Computed values

AlBN2 (P3m1), -1.5% uniaxial strain along [1-100] / DFT-PBE / mh* (harmonic average over directions) 0.838 m₀ / E_strain 2.179 meV per atom / uniaxial stress σ (positive in tension) -5.427 GPa